fluorinated wurtzite ZnO(10-10) (F coverage 11.9 nm⁻²), surface O atom (bonded to 3 Zn, and to Zr of the adsorbate; 1.7 Å below the adsorbate-free surface's top heavy atom) beside reacted ZrCl4 (split into Cl3F2Zr (with F2 from the slab, on O and Zn) and Cl (on Zn)), surface concentration Γ = 0.75 nm⁻²
functional: r²SCAN+rVV10
remark: the surface is metastable, as it has a lower form; other products may be lower
d_min(O–Zn): 1.94 angstrom
longest O–Zn bond length: 2.07 angstrom
O(surface)-Zr(adsorbate) bond distance: 2.14 angstrom

interstitial oxygen in amorphous indium gallium zinc oxide (In:Ga:Zn = 3:1:2), site hosting a peroxo group at defect charge 0, one O neighboring Zn at 1.93 Å and In at 2.44 Å, its partner three In at 2.27, 2.31 and 2.32 Å, Fermi level at the bottom of the conduction band, with respect to 1/2 O2
functional: DD-PBE0
remark: a learned potential made the glass; not checked against measurements, and a related check on crystals missed; a single hole may be bound too weakly; one site in one model; includes a lasting rearrangement of the glass; a lower form of another sort isn't counted
defect formation energy, q = -1: 0.21 eV

amorphous phase of In-Ga-Zn-O with 1:1:4 cation stoichiometry, Zn atom (with a share of the trapped electrons; neighbours O at 2.03, 2.06 and 2.06 Å; nearest metal Zn at 2.45 Å; 2.31 Å from the defect) at interstitial H (charge -1; as a hydroxyl; nearest metals Zn at 2.3 Å, Zn at 2.5 Å, Zn at 2.5 Å, Zn at 2.6 Å and Zn at 2.9 Å)
functional: LAK on r²SCAN geometries
remark: such values missed their lab check; a learned potential made the glass; metals trap two of the electrons, and in HSE06 such forms are almost never as stable as charge +1; includes a lasting rearrangement of the glass
C_Q (e²qQ/h) of ⁶⁷Zn: -14.1 MHz
η (EFG): 0.25

monoclinic HfO2 in P21/c, Al on Hf's site next to a vacancy of O, on the O site with 3 Hf neighbours at a mean 2.08 Å, net spin 0 μB at charge +1 and 1 μB at charge 0
functional: HSE06
configuration-coordinate difference ΔQ between the q = +1 and q = 0 equilibrium geometries: 3.39 amu^½ Å
largest atom displacement on changing charge state, +1/0: 0.20 angstrom

SiO2(101) (α-cristobalite, single SiOH: 4.9 nm⁻²), O atom (in C3H9O4Si; bonded to C and Si; accepting an H bond from O) of the adsorbed product of the step O-SiMe2(OMe)* + O3 → O-SiMe(OMe)(OOOMe)* (earlier: SiMe2(OMe)2 binds at O-H and loses OMe as MeOH), surface concentration Γ = 0.61 nm⁻²
functional: HSE06 ΔSCF on r²SCAN+rVV10 geometries
remark: not checked against measurements; the product may have lower forms
core-level O 1s binding-energy shift (relative to O bonded to C and Si in gaseous SiMe2(OMe)2): 0.86 eV

diffusion of the O interstitial or interstitialcy along the Σ7 (21-30) twin boundary in WC-type TaN
functional: PBEsol
remark: not checked against measurements
migration barrier Em, [0001] direction: 1.51 eV
migration barrier Em, [4-510] direction: 4.27 eV
excess migration barrier over bulk for the easiest direction: -2.08 eV
migration barrier in the easiest direction minus the bulk's, plus the segregation energy: -6.10 eV

rearranged bare (0001)-oriented beta-Si3N4 surface after adsorbing 5.3 × 10¹⁴ Cl atoms/cm², reaction 1/2 Cl2(g) → Cl(surface), lateral cell area of 1.50 nm²
functional: HSE06//r²SCAN+rVV10
remark: not checked against measurements; a rebuilt layer, which a real surface needn't reach; its edge-sharing tetrahedra may be unusually reactive
mean energy of reaction for building up this coverage from zero: -2.14 eV
coverage-averaged reaction energy, 4.0 nm⁻² → this coverage: -1.82 eV

Al(CH3)2Cl adsorbed on the mixed aluminum/iridium-terminated (110) face of IrAl already covered with 7.8 chlorine atoms per square nanometer, simulation cell of 1.02 nm² in the surface plane
functional: r²SCAN+rVV10//rev-vdW-DF2
remark: the same calculation in rev-vdW-DF2 missed its lab check on clean surfaces; the surface itself rearranges; the layer rearranges into a higher form than its reference, and a lower one may exist; an adsorbed state may be short-lived; it may split as it lands
E_ads (negative if bound): 0.83 eV
adsorption energy difference from the bare surface (positive if weaker): 3.03 eV

indium gallium zinc oxide in P2/m, complex of nitrogen on the oxygen site and the zinc vacancy (N_O–V_Zn), ordered-cation cell, O site, neighbours 2 Ga + 2 Zn, d_avg = 2.03 Å, M = 0 μB (q = -1), M = 1 μB (q = -2), metastable at q = -1
functional: HSE06
remark: one charge is never the lowest (negative U); a lower electronic state was found; such energies were too low in their lab check
vertical optical emission energy, conduction band to defect, charge -1 before capture: 1.44 eV
vertical optical ionization energy, electron to the conduction band, initial charge state -2: 2.95 eV
vertical emission energy for radiative hole capture at charge state -2: 0.07 eV
vertical optical ionization energy, hole to the valence band, initial charge state -1: 1.58 eV

copper dialuminide in I4/mcm, randomly placed W atoms on Al sites, 11.9 defects per 100 lattice sites, i.e. 18% of the Al sublattice, static lattice, directionally averaged
functional: r²SCAN + Kubo-Greenwood on PBEsol geometries
remark: a cell changed shape, which a film might not allow
residual (zero-temperature) resistivity: 126 μΩ cm
specific residual resistivity of the defects ρ0/c: 11 μΩ cm per % of sites

bare Co(0001) slab, surface Co atom (bonded to 9 Co, and to Si of the adsorbate; level with the adsorbate-free surface's top heavy atom) beside the adsorbed product of the step SiH3(NiPr2) → SiH3* + NiPr2*, surface concentration Γ = 1.19 nm⁻²
functional: RPBE ΔSCF on r²SCAN+rVV10 geometries
remark: its lab check passed, but had no case like this; its calibration, in a metal, may not carry over; the product may have lower forms; about the mean of a spin-split line
EB(Co 2p3/2) (EF = 0, calibrated to one experimental line): 778.25 eV

SiH3 adsorbed on Si-terminated MnP-type RhSi(011) (axes b < a < c) precovered with 12.6 Si per nm², 1.58 nm² cell
functional: rev-vdW-DF2
remark: this method missed its lab check on clean surfaces; an adsorbed state may be short-lived; the search may have missed a lower arrangement of the layer
adsorption energy difference from the bare surface (positive if weaker): 0.48 eV

2H-tungsten(IV) selenide in P6_3/mmc, complex of nitrogen on the selenium site and niobium on the tungsten site (N_Se–Nb_W), 2H polytype, at the measured lattice, charge -1, Cs symmetry, local vibrational mode: the highest of 3
functional: r2SCAN
harmonic vibrational wavenumber: 596 cm⁻¹
harmonic frequency ω with nitrogen-15 substituted for the defect's nitrogen-14 atom: 577 cm⁻¹

the reaction CH3OH* → CH2OH* + H* on Ir(211) precovered with 1.6 hfac per nm², 1.82 nm² cell, hfac: hexafluoroacetylacetonate
functional: RPBE//rev-vdW-DF2
remark: any barrier to entering the layer is left out
transition-state energy referenced to the vapour-phase reactant: -0.16 eV

NH2/H-terminated Si(100)-(2×1) (one of each per dimer, all NH2 on the same side of the dimer row), C atom (in CO2; bonded to 2 O, and to Si of the surface) of reacted CO2 (inserted into a surface Si-Si bond), surface concentration Γ = 0.85 nm⁻²
functional: HSE06 ΔSCF on r²SCAN+rVV10 geometries
remark: other products may be lower; less sure, as electrons probably drifted into a level that the hole pulls down
C 1s BE (vs. E_vac of the adsorbate-free surface, one-point calibration to experiment): 291.85 eV

the reaction Mo(C6H6)2(g) + 3 N2H4(g) → Mo(s) + C6H6(g) + 6 HCN(g) + 6 H2(g)
functional: rev-vdW-DF2
remark: this method missed its lab check, putting depositions too far uphill
ΔE_rxn (electronic): 5.74 eV
free energy of reaction, ΔGr, at 200 °C and a partial pressure of 1 bar for each gas: -2.21 eV
free energy of reaction, ΔGr, at 300 °C and a partial pressure of 1 bar for each gas: -3.52 eV
free energy of reaction, ΔGr, at 400 °C and a partial pressure of 1 bar for each gas: -4.84 eV

Al3Hf in I4/mmm, free-standing 0.62 nm diameter [100] nanowire, D0₂₂ structure, 7 atoms per repeat, Al5Hf2
functional: PBEsol on rescaled r²SCAN geometries
remark: run without spin, though it may be magnetic
density of states at the Fermi level: 0.761 states/(eV atom)

Si2H6 on the bare GaAs(110) surface, undissociated, 0.74 molecules/nm²
functional: r²SCAN+rVV10
remark: this method missed its lab check
adsorption energy E_ads (negative = exothermic): -0.62 eV

SiH2Cl2* → SiHCl2* + H* on the Ni-terminated (100) surface of δ-Ni2Si (b < a < c setting) with 2.9 PF3/nm² preadsorbed, simulation cell of 1.05 nm² in the surface plane
functional: RPBE//rev-vdW-DF2
remark: not checked against measurements; the layer rearranges into a higher form than its reference, and a lower one may exist; it may split as it lands
ΔrE for separately adsorbed species: -0.27 eV

gaseous TaCl2(NMe2), name: dichloro(dimethylamido)tantalum
functional: G0W0@ωB97X-D3(BJ)//ωB97X-D3(BJ)
remark: not checked against measurements; a ground state's spin is unsure; spin-contaminated
EB of occupied level 13 (numbered from the HOMO, degenerate levels grouped): 16.8 eV
EB of occupied level 14 (numbered from the HOMO, degenerate levels grouped): 20.9 eV
EB of occupied level 15 (numbered from the HOMO, degenerate levels grouped): 23.8 eV
EB of occupied level 16 (numbered from the HOMO, degenerate levels grouped): 24.6 eV
EB of occupied level 17 (numbered from the HOMO, degenerate levels grouped): 28.2 eV

β-ZrF4 (-111) facet, ligand transfer F* + BBr3 → Br* + BFBr2, which hands Br to a top Zr atom (originally bonded to 6 F), lateral cell area of 1.80 nm²
functional: rev-vdW-DF2//r²SCAN+rVV10
remark: not checked against measurements
reactant adsorption energy before reaction (negative means binding): -0.40 eV
energy of reaction between the separated reactants and the separated products: -0.34 eV
energy of the adsorbed products relative to the separated reactants, before desorption: -0.71 eV
product desorption energy: 0.37 eV

monoclinic zirconium oxide, technetium on the zirconium site (Tc_Zr), net spin moment: 1 μB for charge -4, 0 μB for charge -5
functional: DD-r²SCAN
remark: one charge is never the lowest (negative U); such barriers missed their lab check, and real ones can be far lower
classical activation energy for electron capture at charge -4, from the CC diagram: 0.00 eV
Marcus-theory energy barrier to electron capture, initial charge -4: 0.00 eV

the aqueous cleavage of the In-O bond of [In(OH)3-OSi(OH)3]⁻ (a cluster model of a silicate of In) by H2O2 (keeping its O-O bond), 3 further explicit waters, etchant at 1 mol/L, a path on which the metal first binds the new group
functional: PBE0-D3(BJ)/SMD//B3LYP-D4
remark: this method missed its lab check; includes the metal's uptake of water; the metal may hold too few waters; forms with a further bridge, which can be much lower, were left out
ΔGPC relative to isolated reactants (T = 25 °C): 8.1 kJ/mol

polar o-HfO2 co-doped on the cation sublattice with Y (9.38%) and V (9.38%), zero stress, single Hf26Y3V3O64 SQS, homogeneous polarization switching via Pbcm, O ions crossing the cation planes
functional: LDA
remark: the same calculation in r2SCAN+rVV10 missed its lab check; real films switch at far lower fields
Ec,int from the path's maximum slope, forward direction: 13.4 MV/cm
intrinsic Ec from the steepest slope of the path (backward): 11.2 MV/cm

a-Ga-Zn-O (cation ratio Ga:Zn = 5:1), O atom (bonded to 3 Ga; 3.07 Å from the defect) at interstitial H (charge +1; as a hydroxyl; nearest metals Ga at 2.4 Å, Ga at 2.4 Å, Ga at 2.6 Å, Zn at 2.7 Å and Zn at 3.1 Å)
functional: LAK on r²SCAN geometries
remark: such values missed their lab check; a learned potential made the glass
¹⁷O quadrupole coupling constant (C_Q): 5.37 MHz

tantalum monophosphide in I4_1md, free-standing 1.14 nm thick (001) film, 8 atomic layers thick, inequivalent surfaces, Ta-terminated top covered by an ordered hydrogen overlayer at 9 atoms nm⁻², T = 300 K, current ∥ the more conductive in-plane ⟨100⟩ axis
functional: PBEsol + non-self-consistent spin-orbit coupling on rescaled r²SCAN geometries
remark: not checked against measurements
Sharvin conductance per unit width with EF shifted by -0.2 eV: 7.69 G₀/nm
Sharvin conductance per unit width with EF shifted by -0.1 eV: 8.07 G₀/nm
Sharvin conductance per unit width with EF shifted by +0.1 eV: 5.27 G₀/nm
Sharvin conductance per unit width with EF shifted by +0.2 eV: 4.56 G₀/nm

4H-SiC(0001), with one OH on each top Si atom, band of the antisymmetric N-C stretch of CH3 bonded to N (mixed with the rock of CH3 bonded to N; 3 modes per cell) at the reacting site after the step O-H* + Hf(NMe2)4 → O-Hf(NMe2)3* + HNMe2, 1.0 nm² cell
functional: r²SCAN+rVV10
remark: an idealized termination; the product may have lower forms
average length of the stretching bonds: 1.452 angstrom
interatomic force constant along the bond axis, from the Cartesian Hessian: 19.7 eV/Å²
band composition (share of the assigned motion): 62 %

ordered Ga0.875Al0.125As in F-43m, barium on the gallium site (Ba_Ga), site 24g of an ordered alloy, 4 As neighbours, ⟨d⟩ = 2.46 Å
functional: HSE06
remark: not converged with the cell's size; spin-orbit coupling matters here, and is left out; not checked against measurements
(+/0) level relative to the valence band maximum: 0.43 eV
(+/0) level's depth below the conduction band minimum: 1.06 eV

Sb_Ti in C49-TiSi2(021) (Si termination, site depth 1.0 Å), cell axes a < c < b, Sb moves off the lattice site on relaxation
functional: r²SCAN+rVV10 on rescaled rev-vdW-DF2 geometries
remark: the same calculation in rev-vdW-DF2 missed its lab check on pure metals; the real surface would probably be partly covered by its own adatoms; metastable, as the impurity lies lower away from the site
energy change on replacing one titanium atom with antimony drawn from gaseous SbH3 less 3/2 H2, the removed atom going to solid titanium: 1.14 eV

gaseous Rh(CH3C(O)O)(CO)4
functional: ωB97X-D3(BJ)
dipole moment μ: 2.75 D

sapphire (aluminium oxide), platinum on the aluminum site (Pt_Al), net spin moment: 1 μB for charge +2, 0 μB for charge +1
functional: HSE06
remark: from an extrapolated curve; such barriers missed their lab check, and real ones can be far lower
Eb (Marcus), hole capture, q = +1: 0.18 eV

ring adsorbate cyclo[CH(SiCl2)CHCHCHCH] on MoSi2(110), tetragonal, Mo/Si-terminated
functional: r²SCAN+rVV10//rev-vdW-DF2
remark: the same calculation in rev-vdW-DF2 missed its lab check
formation energy w.r.t. HCl(g) + SiH4(g) + CH4(g) + H2(g): 2.28 eV